HSE06 predicts that CHf2N (space group P4/nmm, #129) (remark: doubtful: it includes the strain energy of another functional's geometry) has a ΔE relative to the Pmm2 configuration of 12.88 meV per atom.